DFT results

hydroxylated wurtzite ZnO(0001), with 5.6 bridging OH per nm², bis(ethylcyclopentadienyl)ruthenium adsorbed on a full inhibitor layer of butanethiol (bound by BuSH + OH* → C4H9S* + H2O; 5.5 per nm²), less one molecule per cell,, 1.44 nm² cell by r2SCAN+rVV10 (remark: the polar slab has an unscreened field) -> closest Ru···H contact, Ru of the molecule to H of an inhibitor 3.07 Å, precursor Ru height relative to the top of the undisturbed layer (highest heavy atom) 2.5 Å, Bader charge of the adsorbate 0.02 e
Cu (111), bare, dicarbonyl(cyclopentadienyl)(ethyl)ruthenium adsorbed on a full inhibitor layer of butanethiol (bound by BuSH → C4H9S* + ½ H2; 6.1 per nm²), less one molecule per cell,, simulation cell cross-section 1.48 nm² by r2SCAN+rVV10 -> closest Ru···H contact, Ru of the molecule to H of an inhibitor 3.27 Å, precursor Ru height relative to the top of the undisturbed layer (highest heavy atom) 2.4 Å, Bader charge of the adsorbate -0.01 e
Ru(0001)-(2×2)-O (0.25 ML, hcp sites), bis(ethylcyclopentadienyl)ruthenium adsorbed on a full inhibitor layer of (dimethylamino)trimethylsilane (bound by SiMe3(NMe2) → SiC3H9* + C2H6N*; 1.1 per nm²), simulation cell cross-section 1.76 nm² by r2SCAN+rVV10 -> closest Ru···H contact, Ru of the molecule to H of an inhibitor 3.02 Å, precursor Ru height relative to the top of the undisturbed layer (highest heavy atom) 1.3 Å, Bader charge of the adsorbate 0.00 e